DFT results

Calculations on the (11$\bar{2}$0) facet of ScIn$_2$GaO$_6$ (#187) (6.9 Å slab) with PBE yield an average nearest-neighbour interatomic distance of 1.999 Å, a separation of the film's two opposite outermost atomic planes of 5.332 Å and a shortest interatomic distance of 1.854 Å.